DFT results

α-cristobalite SiO2(101) surface with 4.9 Si-CH3 groups per nm², F atom (bonded to C of the surface) of reacted ClF3 (split into ClF (with no bond to the surface), CH3F (with CH3 from the slab, with no bond to the surface) and F (on Si)), coverage 0.61 per nm² by r²SCAN ΔSCF on r²SCAN+rVV10 geometries (remark: its lab check passed, but had no case like this; other products may be lower) => core-level F 1s binding energy (from the vacuum level of the adsorbate-free surface, calibrated to one measured line) 691.44 eV
bare molybdenum(110), reaction Mo(CO)6 → Mo(CO)5* + CO* at a full inhibitor layer of trimethylamine (bound by NMe3 → C3H8N* + ½ H2; 3.3 per nm²), less one molecule per cell,, 1.54 nm² cell by optB88-vdW//r²SCAN+rVV10 (remark: not checked against measurements; from a constrained structure, not a true saddle; the inhibitors move aside, over an unknown barrier) => transition-state energy (relative to the separated reactants) -3.94 eV, shift of the transition-state energy by the inhibitor (inhibited less uninhibited surface, each at its best site) 0.38 eV
amorphous Al2O3 with 7.2×10¹⁴ F atoms/cm², ligand transfer F* + SiHCl(CH3)2 → Cl* + SiHF(CH3)2, which hands Cl to a top Al atom (originally bonded to 2 O and 2 F), 1.11 nm² cell by HSE06-D3(BJ)//r²SCAN+rVV10 (remark: r2SCAN+rVV10 missed its lab check on barriers; one patch of a glass that a learned potential made; the barrier may be largely the molecule's release from another site; the surface is metastable, as it has a lower form) => activation barrier (from the adsorbed state) 0.98 eV, transition-state energy (relative to the separated reactants) 0.03 eV, reverse barrier (from the adsorbed products) 0.64 eV
clean GaAs(111)B-2×2, reaction Ga(CH3)3(g) → Ga(CH3)2* + CH3* (dissociative adsorption) at two atoms of one trimer (bare As and bare As), 1.66 nm² cell by r²SCAN+rVV10 (remark: not checked against measurements) => adsorption energy before reaction (negative if bound) -0.55 eV, reaction energy (from the separated reactants to the product, at the best site found) -0.90 eV